r2SCAN predicts that the (10$\bar{1}$0) face of hexagonal Mg$_2$Co$_3$Ga (P6$_3$/mmc, no. 194) (d$_{slab}$ = 8.4 Å) has a density of states within about 0.2 eV of the Fermi level of 0.544 states/eV per atom, a spin polarisation near the Fermi level of -19.10 % and a largest spin moment on one atom of 1.726 μB.